First-principles data

SCAN+rVV10 run on Ge4SnSSe4 (space group R3m) finished: calculated energy gap = 0.4 eV
optB88-vdW run on ZnHfO3 (space group Pnma) finished: calculated energy gap = 3.0 eV